DFT-PBEsol run on Mg2ZnO3 [Cc], neutral Vac_{O} defect (site 2 of 3), supercell size: 36 atoms, reference: pure elements finished: defect formation energy = 5.45 eV
DFT-PBEsol run on Fe2Co3Ga [P4/mmm], (110) surface, 4.0 Å film finished: WF = 4.87 eV